First-principles data

The band of the N-C stretch of CH2 bonded to C and N (mixed with the N-C stretch of CH3 bonded to N; the higher in wavenumber of 2 such; 2 modes per cell) at the reacting site after the step Hf(NEtMe)4 → Hf(NEtMe)3* + NEtMe* on bare Si(100), with buckled dimers (p(2×2)) (1.2 nm² cell) was studied in r2SCAN+rVV10 (remark: the product may have lower forms), where its intensity-weighted band centre (harmonic) equals 1187 1/cm and its harmonic wavenumber with deuterium substituted for hydrogen equals 1181 1/cm.

Within DD-RSH-CAM, an interstitial Cl atom in h-BN [#194] (remark: a lower state may be missing; this method missed its lab check) is found to have a charge-state transition level (0/+1) referenced to the VBM of 1.94 eV, a charge-state transition level (0/+1) under the CBM of 4.79 eV, a charge-state transition level (-1/0) referenced to the VBM of 2.51 eV and a charge-state transition level (-1/0) under the CBM of 4.22 eV.

Within PBEsol, the band of the O-H stretch of hydrogen-bonded OH bonded to Hf and Si (one mode per cell) at the reacting site before the step O-H* + O-HfCl3* → (O)2HfCl2* + HCl (earlier: HfCl4 binds at O-H and loses Cl as HCl) on SiO2 (amorphous, surface OH: 4.1 nm⁻²) (1.5 nm² cell) (remark: not checked against measurements; one small patch, and a learned potential made the glass; rough, from few k-points) is found to have a sum of the two in-plane components of the infrared intensity per cell of 1500 km/mol.

Within HSE06-D3(BJ)//r2SCAN+rVV10 with a ωB97M-V cluster correction, the etch step (*N)2(*NH)Si(OH) + HF(g) → (*N)2(*NH)SiF + H2O(g) (HF replacing OH, with a neighbouring group of the surface as the proton's relay) on β-phase Si3N4 (0001) surface functionalized with OH at 6.0 groups/nm² and NH at 6.0 groups/nm² (1.50 nm² cell) (remark: not checked against measurements; the surface is metastable, as it has a lower form) is found to have a reactant adsorption energy (negative if bound) of -0.52 eV, a net energy change from isolated reactants to isolated products of -0.30 eV, an E(adsorbed products) − E(separated reactants) of -0.79 eV and an energy required to desorb the volatile reaction product of 0.49 eV.

The reaction Hf(NMe2)4 → HfC8H24N4(H)* (in which the surface's O-H bond parts, with what it took from the surface in brackets; Hf(NMe2)4 = tetrakis(dimethylamido)hafnium) at a full inhibitor layer of pyrrole (bound by pyrrole + OH* → C4H4N* + H2O; 3.3 per nm²), less one molecule per cell, on amorphous HfO2 with 6.7 OH per 100 Å² of surface (1.19 nm² cell, gas at 10 Pa) was studied in transition-state theory on optB88-vdW//r2SCAN+rVV10 (remark: not checked against measurements; from a constrained structure, not a true saddle; one patch of a glass that a learned potential made; with estimated vibrations), where its log10 of the rate constant from the adsorbed state in s⁻¹ at 250 °C equals 13.0.

Sc-doped polar orthorhombic Hf0.5Zr0.5O2 (Pca2₁) with Sc on 6.25% of cation sites and charge-compensating vacancies on 1.56% of O sites ((001) film at 0% biaxial strain, one quasi-random Hf15Zr15Sc2O63 cell, lowest unconstrained path found for polarization reversal in 32 formula units) was studied in PBEsol (remark: not checked against measurements; the path passes a structure below both polar states), where its activation barrier for ferroelectric switching equals 29.9 meV per formula unit.

the coincidence interface of Mo(110) with N-terminated wurtzite AlN(000-1) (matched at 6:5 surface cells, rotated by 19.5°, AlN strained by 1.4% and -0.6%) was studied in r²SCAN (remark: an idealized interface), where its lowest formation energy of an interfacial Mo vacancy (against bulk Mo) equals 0.63 eV and its lowest formation energy of an interfacial Mo interstitial (against bulk Mo) equals 4.67 eV.

Within r²SCAN, interstitial O at the (112)[1-10] symmetric tilt grain boundary in C11b MoSi2 (2.44 solute atoms per nm²) is found to have a shortest O-Si contact of 1.67 Å, a Bader-analysis charge state of the oxygen solute (negative = electrons gained) of -1.73 e and an extra boundary-normal displacement of the grains compared with the clean boundary (positive = expansion) of 0.17 Å.

an O vacancy with added 2 F near the interface of HfO2 on Si(001) (0.3 Å into the amorphous HfO2 from interface 1, the upper (001) face of Si against HfO2) was studied in HSE06 (remark: one site in one model; the defect moves or rebonds away from this site; a nearby site is lower; not checked against measurements), where its energy released on binding 2 free F atoms at constant charge 0 equals 9.68 eV, its binding energy (positive if bound) relative to 2 free F atoms (Fermi level at the VBM of Si) equals 9.68 eV, its binding energy (positive if bound) relative to 2 free F atoms (Fermi level at mid-gap of Si) equals 9.68 eV and its binding energy (positive if bound) relative to 2 free F atoms (Fermi level at the CBM of Si) equals 9.68 eV.

Within RPBE, Ru self-diffusion along the (11-23)[1-100] symmetric tilt grain boundary in hcp Ru (remark: the same calculation in r2SCAN missed its lab check) is found to have a vacancy formation energy of Ru of 1.52 eV and a Ru self-interstitial atom formation energy of 1.60 eV.

Within PBEsol, NaTl [Cmcm] (r2SCAN structure, axes c < b < a) is found to have a (ρ₀λ)_a, constant mean free path of 29.9 ×10⁻¹⁶ Ω m², a ρλ along the b axis at constant λ of 12.8 ×10⁻¹⁶ Ω m², a ρ₀λ product along c (constant mean free path approximation) of 13.9 ×10⁻¹⁶ Ω m² and a ρλ product (constant mean free path, from the direction-averaged conductivity) of 16.4 ×10⁻¹⁶ Ω m².

Within LDA on r2SCAN geometries, the inversion domain boundary of the type IDB* on (10-10) in BeO [P63mc] (under 2% compressive biaxial strain in the plane) (remark: not checked against measurements) is found to have a planar fault energy of 324 mJ/m².

The reaction GeH4(g) → GeH3* + H* (dissociative adsorption) at two bonded surface atoms (bare Ge and bare Ge) on Ge(110) with H termination away from the reaction site (1.36 nm² cell) was studied in HSE06-D3(BJ)//r2SCAN+rVV10 with a ωB97M-V cluster correction (remark: not checked against measurements), where its adsorption energy before reaction (negative if bound) equals -0.39 eV and its product energy referenced to the separated reactants equals -1.87 eV.

Within rev-vdW-DF2, the reaction SiHCl* → SiH* + Cl* on Si-terminated tetragonal WSi2(112) (remark: this method missed its lab check) is found to have a transition-state energy relative to the adsorbed reactant of 0.24 eV.

Within RPBE//rev-vdW-DF2, splitting of SiH2OC(CH3)(CHC(CH3)(O))* on Mo(111) into co-product adsorbates acetylacetonate (acac*) and SiH2* (acac: acetylacetonate) (remark: the barrier may be too low, as DFT didn't follow the whole path) is found to have a transition-state energy relative to the adsorbed reactant of 0.29 eV.

A Ga atom (bonded to 4 O at 1.80 to 1.90 Å) (the higher in coupling of 2 such) in melt-quenched amorphous InGaZnO4 (quench rate 3 K/ps) (defect-free, quenched sample 1) was studied in LAK on r2SCAN geometries (remark: such values missed their lab check; a learned potential made the glass), where its NQCC C_Q for Ga-71 equals 19.6 MHz.

Within r2SCAN+rVV10, an epitaxial Ta film lattice-matched in plane to bare W-terminated WC(0001) (1 monolayer) is found to have a work function, φ of 4.98 eV, a shortest distance between the first layer and substrate W atoms of 2.75 Å, a QTAIM (Bader) charge per atom of the first layer of 0.14 e, a magnitude of the Hirshfeld spin moment per top-layer atom of 0.00 μ_B and a top-layer εd relative to EF of 1.09 eV.

Within PBEsol (partly with r2SCAN force constants) + T-matrix and Boltzmann transport, a substitutional Co impurity at the B site in zinc blende BAs (charge -1, 3 unpaired electrons, no free-carrier scattering, 1e20 defects/cm³) (remark: the same calculation in r2SCAN missed its lab check on dopants that give free carriers; leaves out scattering by the defect's spin or reorientation; from a small supercell, whose images affect the defect strongly) is found to have a lattice thermal conductivity κL at 200 K of 217 W/mK, a lattice thermal conductivity κL at 400 K of 135 W/mK and a lattice thermal conductivity κL at 600 K of 104 W/mK.

t-phase Hf0.5Zr0.5O2 (space group P42/nmc) (clamped to the polar phase's (101) plane at -1% biaxial strain, in its own lowest orientation, one quasi-random Hf16Zr16O64 cell) was studied in r2SCAN+rVV10, where its average Bader charge of Hf equals 2.74 e, its average Bader charge of Zr equals 2.70 e and its average Bader charge of O equals -1.36 e.

Within r²SCAN, Ir [#225] (in tension along [100], other stresses relaxed) (remark: not checked against measurements; in r2SCAN an instability sets in before the peak) is found to have an engineering tensile strain at peak stress of 22.5 %.

Within r2SCAN+rVV10, Ca-doped polar orthorhombic ZrO2 (Pca2₁) with Ca on 9.38% of cation sites and charge-compensating vacancies on 4.69% of O sites (stress-free, one quasi-random Zr29Ca3O61 cell) (remark: not checked against measurements; the polar phase is strongly distorted) is found to have an a-axis length of 5.228 Å, a unit-cell parameter b of 5.110 Å and a lattice parameter c of 5.129 Å.

An In atom (bonded to 5 O; 3.92 Å from the defect) at an O vacancy holding one H (charge +1; as H on metal; the missing O was bonded to 3 In and 1 Ga; nearest metals Ga at 1.7 Å, In at 2.2 Å, In at 2.5 Å, Ga at 3.3 Å and In at 3.4 Å) in amorphous InGaO_x (In/Ga = 3/1) was studied in r²SCAN (remark: such values missed their lab check, which had only other elements; a learned potential made the glass; the sign means little, as η is near 1), where its nuclear quadrupole interaction constant C_Q(¹¹⁵In) equals 151 MHz and its EFG tensor asymmetry equals 0.95.

Within RPBE//rev-vdW-DF2, the reaction C2H4* → 2 CH2* on Rh(111) is found to have a transition-state energy relative to the adsorbed reactant of 1.39 eV and an apparent activation energy relative to the gas-phase reactant of 0.88 eV.

An interstitial P atom in NiAl [#221] (another low site, P next to 4 Ni and 2 Al, 1.41 Å from the nearest ideal Ni site) was studied in RPBE on rescaled r2SCAN geometries (remark: not checked against measurements), where its ZPE-uncorrected site energy measured from the r2SCAN-preferred phosphorus site (coordination of 4 Ni and 4 Al) equals -0.01 eV.